Simulation summary

Q: What does r2SCAN with HSE06 band edges give for the point defect F_O in Sr2BiScO6 (P21/c) (lattice site 4e (0.18, 0.02, 0.25), growth environment where the defect forms most readily) (remark: further charges may be stable)?
A: The formation energy with Fermi level at valence band top (charge +1) is -1.46 eV.